Task: estimate the DFT-HSE06 result for the Ti–Ga complex (Ti_{Hf}–Ga_{Hf}) in ordered Hf0.5Zr0.5O2 in Pc (polar orthorhombic phase, Hf and Zr in alternate (001) planes, charge 0, spin 1/2, about C1 symmetry, nucleus: Zr with 7 O at 2.03 to 2.29 Å, 3.53 Å from the atom with the most spin) (remark: hardly checked against measurements for such a metal; a lower, rearranged state exists; the isotropic part is numerically unsure by about 3 MHz; the isotropic part lacks core polarization).
Answer: principal ⁹¹Zr hyperfine value (smallest in size) 4.07 MHz, principal ⁹¹Zr hyperfine value (middle in size) 5.45 MHz and principal ⁹¹Zr hyperfine value (largest in size) 5.60 MHz